Simulation summary

Within DFT-r2SCAN, the Σ51 (117)[1-10] symmetric tilt grain boundary in fcc Al (remark: not checked against measurements) is found to have a Griffith work of fracture to the crystal's plain, relaxed surfaces of 1.63 J/m^2 and a work of cohesion of the perfect crystal across the grain-boundary planes of 2.24 J/m^2.